Calculated properties

| formula | symmetry | case | theory | result |
|---|---|---|---|---|
| NpZr2C2N | P4/nmm | - | PBEsol | crystallographic density Dx 9.69 g/cm3; E_hull (compound itself excluded from the hull) 92 meV/atom; total density of states (TDOS) at EF 0.73 per eV per atom |
| InZrF7 | P21/c | - | r2SCAN | magnetic moment 0.00 μ_B/atom |
| BiAuO2 | Cmcm | - | r2SCANh | calculated band gap Eg 1.17 eV |
| Hf32O15N32 | P1 | neutral missing N atom | r2SCAN | ΔM_tot per vacancy 1 μ_B |